{"compound": "tetragonal Ti₂Fe₂RhIrAl₂", "space_group": "P-4m2", "method": "DFT (r2SCAN)", "electrons per atom (filled shells, Ir 5d)": 8.0, "band centre from the valence band top (filled shells, Ir 5d) [eV]": -3.83, "electrons per atom (filled shells, Al 3p)": 2.5, "band centre from the valence band top (filled shells, Al 3p) [eV]": -3.67}
{"compound": "tetragonal ZrPdPtZn", "space_group": "I-4m2", "method": "DFT (r2SCAN)", "states at Fermi level with spin-orbit coupling [per eV per atom]": 0.27}
{"compound": "orthorhombic CsK₂HgBr₅", "space_group": "Immm", "method": "r2SCAN+rVV10", "calculated least direct gap [eV]": 1.99, "calculated band gap with spin-orbit coupling [eV]": 1.77}
{"compound": "monoclinic KLiSnS₂", "space_group": "C2/m", "method": "r2SCAN+rVV10", "electron effective mass [electron masses]": 0.35}
{"compound": "tetragonal Ce₄PaO₁₀", "space_group": "I4/mmm", "method": "DFT (r2SCAN)", "permittivity at 633 nm (ε1)": 6.6, "permittivity at 633 nm (ε2)": 0.02}
{"compound": "tetragonal Ta₂Cr", "space_group": "I4/mmm", "method": "DFT (r2SCAN)", "states at Fermi level with spin-orbit coupling [per eV per atom]": 0.90, "cohesive energy with spin-orbit coupling [eV/atom]": 6.12}
{"compound": "orthorhombic CaGeSe₂", "space_group": "Pmc2₁", "method": "DFT (r2SCAN)", "electron effective mass [electron masses]": 0.29}
{"compound": "triclinic Sr₂CoIrO₆", "space_group": "P-1", "method": "hybrid DFT (HSE06)", "sizes of the largest moments within atomic spheres (Co) [μB]": 2.64, "sizes of the largest moments within atomic spheres (Ir) [μB]": 1.23, "sizes of the largest moments within atomic spheres (O) [μB]": 0.21}
{"compound": "Heusler Ru₂TaAl", "space_group": "Fm-3m", "method": "DFT (r2SCAN)", "interband ε2 (3 eV)": 25, "interband ε2 (5 eV)": 12}
{"compound": "hexagonal Sc₃PtZn₃Si₂", "space_group": "P-62m", "method": "DFT (r2SCAN)", "field gradient Vzz (Sc) [×10²¹ V/m²]": 1.29, "field gradient's asymmetry (Sc)": 0.08, "quadrupole coupling size (Sc) [MHz]": 6.89, "highest NQR line (Sc) [MHz]": 1.47, "field gradient Vzz (Zn) [×10²¹ V/m²]": -3.66, "field gradient's asymmetry (Zn)": 0.64}
{"compound": "orthorhombic CsRb₂AlBi₂", "space_group": "Ibam", "method": "r2SCAN+rVV10", "electron effective mass [electron masses]": 0.13}
{"compound": "LiAgGaBr5", "space_group": "C2/c", "method": "r2SCAN+SOC", "valence spin splitting [meV]": 0.00, "valence spin splitting coefficient α [eV Å]": 0.00, "conduction spin splitting [meV]": 0.00, "conduction spin splitting coefficient α [eV Å]": 0.00}
{"compound": "tetragonal Tl₄PbTe₃", "space_group": "I4/mcm", "method": "r2SCAN+rVV10 shifted to the HSE06 gap", "refractive index at long wavelengths": 4.40, "electronic permittivity": 19.3, "refractive index at 589 nm": 5.92, "birefringence at long wavelengths": 0.048, "birefringence at 589 nm": 0.251, "onset of direct absorption at 1 per μm [eV]": 1.13}
{"compound": "Ca3Fe7Si6O24", "space_group": "P1", "method": "r2SCAN+U", "bulk modulus [GPa]": 155}
{"compound": "tetragonal LaMnCuGe₂", "space_group": "I-4m2", "method": "DFT (r2SCAN)", "highest NQR line (Ge) [MHz]": 7.21}
{"compound": "cubic MgNiPtAl", "space_group": "F-43m", "method": "DFT (r2SCAN)", "bulk modulus [GPa]": 153}